Computed values

MgGa<sub>2</sub> (space group P6<sub>3</sub>/mmc, No. 194) / hybrid DFT (HSE06) / average DOS within approximately ±0.2 eV of the Fermi level: 0.218 states/eV per atom
Sr<sub>2</sub>NiCu<sub>3</sub>Si<sub>2</sub> (space group P3m1, No. 156) / DFT-PBEsol / average DOS within approximately ±0.2 eV of the Fermi level: 0.402 states/eV per atom / Hill shear modulus: 36.11 GPa / Hill-averaged Young's modulus: 93.09 GPa / single-crystal elastic constant C11: 182.2 GPa / single-crystal elastic constant C12: 63.91 GPa / single-crystal elastic constant C13: 23.38 GPa
Mo<sub>2</sub>RhNi (110) (space group Pmmm, No. 47), 11.0 Å thick / DFT (r2SCAN) / average DOS within approximately ±0.2 eV of the Fermi level: 0.992 states/eV per atom
Zr3Fe (space group P4/mmm) / DFT (r2SCAN) / average DOS within approximately ±0.2 eV of the Fermi level: 0.959 states/eV per atom / mean magnitude of the group velocity on the Fermi surface: 3.483 10⁵ m/s / spin polarization around the Fermi energy: -5.55 % / max. atomic spin moment m<sub>s</sub>: 1.521 μB
Ti2Ru (space group Cmcm), (010) surface, 6.6 Å film / vdW-DF-cx / average DOS within approximately ±0.2 eV of the Fermi level: 1.475 states/eV per atom
SrCu (11-20) (space group R-3m, No. 166), 8.5 Å thick / optB88-vdW (remark: doubtful) / average DOS within approximately ±0.2 eV of the Fermi level: 0.480 states/eV per atom
La<sub>2</sub>PdZn (space group P2<sub>1</sub>/m, No. 11) / DFT-PBEsol / average DOS within approximately ±0.2 eV of the Fermi level: 0.939 states/eV per atom / Hill shear modulus: 10.85 GPa / Hill-averaged Young's modulus: 30.41 GPa / ν<sub>H</sub>: 0.401 / longitudinal wave speed c<sub>L</sub> in a polycrystal: 2.978 km/s / S-wave velocity of the polycrystalline material: 1.212 km/s
SrMg<sub>2</sub>Y (110) (space group P4/mmm, No. 123), 8.4 Å thick / optB88-vdW / average DOS within approximately ±0.2 eV of the Fermi level: 1.345 states/eV per atom